Simulation summary

## Hf-W-Al compound Hf$_{2}$WAl$_{3}$ (#166)
HSE results
elastic constant C$_{33}$: 291.2 GPa
elastic constant C$_{44}$: 121.6 GPa
ν$_{VRH}$: 0.222
polycrystalline longitudinal sound velocity: 5.469 km s⁻¹
polycrystalline transverse sound velocity: 3.270 km s⁻¹
Debye temperature from elastic constants: 415.1 K

## ordered In$_{0.5}$Ga$_{0.5}$P$_{0.125}$Sb$_{0.875}$ (#6), lead on the gallium site (Pb$_\text{Ga}$) (site 1 of 4), substituted fraction x = 1/8
r²SCAN results
lattice constant a: 6.299 angstrom
b lattice parameter: 4.463 angstrom
cell length c: 17.89 angstrom
⟨d⟩ from the doped site to its 4 NNs: 2.962 angstrom
relative change in mean atomic volume: 2.657 %

## NbW$_{3}$S$_{7}$Se (#8)
HISS results
density of states within about 0.4 eV of the Fermi energy: 0.194 states/eV per atom

## V3PtN (Pm-3m)
r²SCAN+SOC results
density of states within about 0.4 eV of the Fermi energy: 0.914 states/eV per atom

## V-W-Fe compound V$_{2}$WFe (#225)
DFT-LDA results
remark: doubtful: it includes the strain energy of another functional's geometry
formation enthalpy: -0.13 eV per atom

## Ta-Ru compound Ta$_{2}$Ru$_{3}$ (#139), (110) slab, 4.5 Å thin film
r²SCAN results
electron work function: 4.46 eV

## sodium gold cobalt oxide (Na$_{2}$AuCoO$_{4}$) (#38)
HSE results
remark: not the ground state
calculated band gap E$_{g}$: 3.11 eV

## barium calcium cadmium arsenide (BaCaCdAs$_{2}$) (#36), (110) slab, 8.6 Å thin film
GGA-PBEsol results
surface energy σ: 0.88 J m⁻²

## BaCaZn (C2/m)
r²SCAN+SOC results
calculated band gap E$_{g}$: 0.00 eV

## Hf3ZrV4C6N2 (Pm)
HISS+SOC results
remark: doubtful: it includes the strain energy of another functional's geometry
Hf$_{2}$V$_{2}$C$_{3}$N–Zr$_{2}$V$_{2}$C$_{3}$N mixing energy (R$\bar{3}$m endmembers as reference): 0.328 meV atom⁻¹

## gallium aluminum germanide (GaAlGe) (#216), (110) slab, 8.8 Å thin film
mBEEF results
remark: doubtful: it includes the strain energy of another functional's geometry
surface energy σ: 0.74 J m⁻²

## Nb-V-Mo compound Nb$_{2}$VMo (#216), zirconium on the vanadium site (Zr$_\text{V}$), substituted fraction x = 1/8
DFT-LDA results
density of states within about 0.4 eV of the Fermi energy: 1.239 states/eV per atom

## zirconium titanium nitride (ZrTiN) (#59), hafnium on the zirconium site (Hf$_\text{Zr}$), x_Hf = 25%
r²SCAN results
density of states within about 0.4 eV of the Fermi energy: 0.648 states/eV per atom

## HfSn4S9Se (Cm)
HSE06+D3(BJ) results
calculated min. direct gap: 1.754 eV

## Hf3Ir5B2 (P4/mbm), Co substituting for Ir (4-fold site), 1 in 20
HSE results
density of states within about 0.4 eV of the Fermi energy: 0.198 states/eV per atom

## Hf3S3Se2Te (R3), sheet, 1 layer
r²SCAN+D3(BJ) results
calculated min. direct gap: 1.611 eV

## ordered Sn$_{0.2}$Ge$_{0.4}$Si$_{0.4}$ (#12), (001) slab, H-capped slab of thickness 11.0 Å
GGA-PBEsol results
γ (relative to bulk and molecular H$_{2}$): 0.474 J m⁻²

## SrCu4Ga4 (I4/m)
HISS results
density of states within about 0.2 eV of the Fermi energy: 0.136 states/eV per atom

## Rh-Co-Al compound RhCo$_{2}$Al$_{4}$ (#166)
r²SCAN results
formation enthalpy: -0.58 eV per atom

## Ti-Au-Zn compound TiAu$_{2}$Zn$_{2}$ (#63), (001) slab, 8.6 Å thin film
rev-vdW-DF2 results
density of states within about 0.2 eV of the Fermi energy: 0.668 states/eV per atom

## Sr$_{2}$GeAsSb (#2), (010) slab, 14.0 Å thin film
rVV10 results
remark: doubtful: it includes the strain energy of another functional's geometry
surface energy σ: 0.38 J m⁻²

## BaHgAsF (#129)
PBEsol+D3(BJ) results
formation enthalpy: -1.97 eV per atom

## Pt-Ni compound PtNi$_{3}$ (#139)
GGA-PBEsol results
mean atomic volume: 11.7 Å³/atom

## nickel rhodium fluoride (NiRhF$_{6}$) (#148), oxygen on the fluorine site (O$_\text{F}$), x_O = 16.7%
optB88-vdW results
maximum atom-resolved spin moment: 1.475 Bohr magnetons

## IrRh2Pt (P4/mmm), (110) surface, 3.8 Å film
HSE results
electron work function: 5.55 eV

## Po$_{2}$Bi$_{2}$S (#166), 2D slab, 1-layer
r²SCAN+D3(BJ) results
formation enthalpy: -0.21 eV per atom

## W$_{2}$Mo$_{2}$Si$_{6}$GeC$_{9}$ (#8), widely separated impurity pair
r²SCAN results
remark: doubtful: the reference from which the result counts may be unsound
defect pairing energy (negative when pairing is favourable): -0.231 eV

## mercury manganese fluoride (HgMnF$_{6}$) (#148), neutral vacancy on the manganese sublattice (V$_\text{Mn}$), calculated in a cell of 32 atoms
DFT-LDA results
remark: doubtful: the moment doesn't fit the electron count, so bands are partly filled on this k-mesh
total spin moment per cell: 6.791 Bohr magnetons
maximum atom-resolved spin moment: 2.645 Bohr magnetons

## Sc-Pt-In compound Sc$_{5}$PtIn$_{4}$ (#123), (110) slab, 9.2 Å thin film
HSE results
remark: doubtful: it includes the strain energy of another functional's geometry
surface energy σ: 1.01 J m⁻²

## Sr2PdIn2Sn4 (I4/mmm), La substituting for Sr, 1 in 8
DFT-LDA results
remark: doubtful: it includes the strain energy of another functional's geometry
substitution energy E$_{sub}$: -0.40 eV

## Ir-Pt compound IrPt (#141), (001) slab, 3.9 Å thin film
optPBE-vdW results
remark: doubtful
density of states within about 0.2 eV of the Fermi energy: 1.543 states/eV per atom

## Mn6Fe4CoGe (Amm2)
GGA-PBEsol results
formation enthalpy: 0.03 eV per atom